First-principles data

The point defect $\mathrm{Ge_{P}}$ in AlPS$_{4}$ [I$\bar{4}$, No. 82] (20% Ge) was studied in r2SCAN meta-GGA, where its net magnetic moment of the simulation cell (spin only) equals 0.999 μB and its highest spin magnetic moment among all atomic sites equals 0.094 μB. Within DFT (PBEsol), the point defect $\mathrm{Sb_{S}}$ (next to 4 Zn) in Zn$_{3}$HgS$_{2}$Se$_{2}$ [Amm2, No. 38] (12.5% Sb) (remark: doubtful: a missing or small moment may come from starting with too little spin, or none) is found to have a net magnetic moment of the simulation cell (spin only) of 0.102 μB and a highest spin magnetic moment among all atomic sites of 0.012 μB. The neutral point defect $\mathrm{V_{K}}$ in PtK$_{2}$H$_{6}$ [Fm$\bar{3}$m, No. 225] (36-atom cell) was studied in DFT (PBE), where its net magnetic moment of the simulation cell (spin only) equals 1 μB and its highest spin magnetic moment among all atomic sites equals 0.019 μB. The neutral point defect $\mathrm{V_{Na}}$ (site 2 of 4) in CuAuNa$_{6}$O$_{4}$ [Cmmm, No. 65] (48-atom cell) was studied in DFT (PBE), where its net magnetic moment of the simulation cell (spin only) equals 1 μB and its highest spin magnetic moment among all atomic sites equals 0.135 μB. The point defect $\mathrm{C_{N}}$ (next to 3 In and 3 Sc) in InSc$_{3}$N$_{4}$ [R$\bar{3}$m, No. 166] (1 in 16) was studied in AM05 (remark: doubtful), where its net magnetic moment of the simulation cell (spin only) equals 0.151 μB and its highest spin magnetic moment among all atomic sites equals 0.031 μB. Within DFT (PBEsol), the point defect $\mathrm{N_{O}}$ (site 1 of 3) in B-Ta$_{2}$O$_{5}$ (5% N) is found to have a net magnetic moment of the simulation cell (spin only) of 1 μB and a highest spin magnetic moment among all atomic sites of 0.459 μB. Within PBEsol+D3, the point defect $\mathrm{Sn_{Sb}}$ in a sheet of BiSbTe$_{3}$ (1 in 4) (remark: doubtful: the moment doesn't fit the electron count, so bands are partly filled on this k-mesh) is found to have a net magnetic moment of the simulation cell (spin only) of 0.768 μB and a highest spin magnetic moment among all atomic sites of 0.109 μB. The point defect $\mathrm{N_{O}}$ in alpha-quartz SiO$_{2}$ (16.7% N) was studied in r2SCAN meta-GGA, where its net magnetic moment of the simulation cell (spin only) equals 1 μB and its highest spin magnetic moment among all atomic sites equals 0.583 μB. The point defect $\mathrm{Se_{Sb}}$ in SnNaSb [P6$_{3}$mc, No. 186] (1 in 8) was studied in DFT (PBEsol) (remark: doubtful), where its net magnetic moment of the simulation cell (spin only) equals 0.102 μB and its highest spin magnetic moment among all atomic sites equals 0.009 μB. Within DFT (PBE), the point defect $\mathrm{N_{O}}$ (site 5 of 6) in ZnCdMgO$_{3}$ [P3m1, No. 156] (1 in 18) is found to have a net magnetic moment of the simulation cell (spin only) of 0.958 μB and a highest spin magnetic moment among all atomic sites of 0.599 μB. Within rev-vdW-DF2, the point defect $\mathrm{I_{Se}}$ (site 2 of 2) in PdPtSe$_{4}$ [P2$_{1}$/c, No. 14] (1 in 16) (remark: doubtful: the moment doesn't fit the electron count, so bands are partly filled on this k-mesh) is found to have a net magnetic moment of the simulation cell (spin only) of 0.895 μB and a highest spin magnetic moment among all atomic sites of 0.253 μB. Within r2SCAN meta-GGA, a neutral Zn vacancy (site 2 of 3) in Mg2Zn3O5 [R3m] (30-atom cell) is found to have a net magnetic moment of the simulation cell (spin only) of 2 μB and a highest spin magnetic moment among all atomic sites of 0.366 μB. The neutral point defect $\mathrm{V_{B}}$ (site 2 of 2) in AlB$_{5}$N$_{6}$ [P31m, No. 157] (36-atom cell) was studied in DFT (PBE), where its net magnetic moment of the simulation cell (spin only) equals 3 μB. The point defect $\mathrm{Bi_{Mo}}$ (next to 6 Te) in Mo$_{2}$SeTe$_{3}$ [P3m1, No. 156] (under -2.25% of biaxial strain in the (0001) plane, 1 in 8) was studied in rev-vdW-DF2 (remark: doubtful), where its net magnetic moment of the simulation cell (spin only) equals 0.315 μB and its highest spin magnetic moment among all atomic sites equals 0.071 μB. The point defect $\mathrm{Se_{F}}$ in strontiofluorite (SrF$_{2}$) (1 in 16) was studied in DFT (PBEsol), where its net magnetic moment of the simulation cell (spin only) equals 1 μB and its highest spin magnetic moment among all atomic sites equals 0.346 μB. The point defect $\mathrm{Cl_{O}}$ (4-fold site) in perovskite LuLaO$_{3}$ (8.33% Cl) was studied in DFT-LDA (remark: doubtful), where its net magnetic moment of the simulation cell (spin only) equals 0.000 μB and its highest spin magnetic moment among all atomic sites equals 0.000 μB.